Calculated properties

[MS2] Se3 Te1 Zr2 (P-6m2, No. 187), on the lattice of Nb2Se3Te: density of states within about 0.4 eV of the Fermi level = 0.524 states/eV per atom
[HSE06] Mo1 O8 V2 (Cmm2, No. 35), +2% biaxial strain in the (001) plane, other dimensions held: calculated smallest direct gap = 2.546 eV